First-principles data

When α-quartz SiO2 is calculated with PBEsol, the total energy with respect to the P212121 structure is 1.43 meV per atom.
We ran PBEsol on CrSSe (P3m1) (+1% biaxial strain in the (0001) plane) and found that its theoretical bandgap is 0.00 eV.
When ordered Mg0.375Zn0.625S0.125Se0.875 (Pm) (ε_biax = +1.5% in the (010) plane) is calculated with PBE0@PBE, the theoretical Eg^dir is 3.115 eV.
When GeSi5C2 (Pmm2) (+1% biaxial strain in the (001) plane) is calculated with GFN1-xTB (tight binding), the strain-induced change in total energy is 2.083 meV per atom and the average in-plane stress (tensile positive) is 2.071 GPa.